At the PBEsol+SOC level, UCo4Sn in F-43m (+1.5% uniaxial strain along [111], other dimensions held) shows an electronic density of states near the Fermi level (within about 0.2 eV) of 1.261 states/eV per atom, a strain energy per atom of 2.892 meV per atom and a tension-positive uniaxial stress of 4.369 GPa.
At the r2SCAN meta-GGA level, TlKIn2O2 in Cm, No. 8 shows an electronic density of states near the Fermi level (within about 0.2 eV) of 0.090 states/eV per atom.
At the r2SCAN+rVV10 level, Sc2ZrNiCu2Al3 in Amm2, No. 38 (+0.75% biaxial strain in the (100) plane) shows an electronic density of states near the Fermi level (within about 0.2 eV) of 0.478 states/eV per atom, a strain energy per atom of 0.142 meV per atom and a mean in-plane normal stress in the tension-positive convention of 0.460 GPa.
According to LAK, Zr3Ru2Pt in P4/mmm, No. 123 (+1% biaxial strain in the (001) plane) has an electronic density of states near the Fermi level (within about 0.2 eV) of 0.631 states/eV per atom.
At the r2SCAN meta-GGA level, YGe2 in P6/mmm (on the lattice of YSi2) shows an electronic density of states near the Fermi level (within about 0.2 eV) of 0.536 states/eV per atom and a Fermi-surface average of vF of 7.372 10⁵ m/s.
At the DFT (PBEsol) level, Ca5Au4Cd in P4/mmm, No. 123 (remark: doubtful) shows an electronic density of states near the Fermi level (within about 0.2 eV) of 0.642 states/eV per atom.
At the optB88-vdW level, TaPtS4 in P2/m, No. 10 shows an electronic density of states near the Fermi level (within about 0.2 eV) of 0.558 states/eV per atom.
According to DFT-LDA, ZrAu3S4 in P-43m has an electronic density of states near the Fermi level (within about 0.2 eV) of 0.838 states/eV per atom.
At the r2SCAN meta-GGA level, Ba3SrMg4 in P4/mmm (+3% uniaxial strain along [001]) shows an electronic density of states near the Fermi level (within about 0.2 eV) of 0.846 states/eV per atom and a tension-positive uniaxial stress of 0.162 GPa.
At the HSE06 hybrid DFT level, Mg4AlSe5 in I4/mmm, No. 139 shows an electronic density of states near the Fermi level (within about 0.2 eV) of 0.061 states/eV per atom.
According to MS1, Ta3MoN2 in P3m1 has an electronic density of states near the Fermi level (within about 0.2 eV) of 0.495 states/eV per atom.
According to r2SCAN meta-GGA, Mo2Ga2C in P6_3/mmc, No. 194 (+1.6% uniaxial strain along [0001], other dimensions held) has an electronic density of states near the Fermi level (within about 0.2 eV) of 0.388 states/eV per atom, a strain energy per atom of 4.306 meV per atom and a tension-positive uniaxial stress of 5.654 GPa.
According to DFT (PBEsol), L21 TiFe2Ga (-1.5% biaxial strain in the (001) plane) (remark: doubtful: the cells may differ in a second way, such as a distortion that only some of them made, so their differences needn't come from the stated change) has an electronic density of states near the Fermi level (within about 0.2 eV) of 0.859 states/eV per atom.
At the DFT-LDA level, Ti3FeTe6 in R-3 shows an electronic density of states near the Fermi level (within about 0.2 eV) of 0.674 states/eV per atom.
According to DFT-LDA, CoVO4 in Cmmm, No. 65 (+2% biaxial strain in the (100) plane) has an electronic density of states near the Fermi level (within about 0.2 eV) of 0.562 states/eV per atom.
At the DFT (PBEsol) level, MgIrSn2 in Cmcm, No. 63 (+1.5% uniaxial strain along [001]) shows an electronic density of states near the Fermi level (within about 0.2 eV) of 0.284 states/eV per atom, a strain energy per atom of 1.659 meV per atom and a tension-positive uniaxial stress of 1.856 GPa.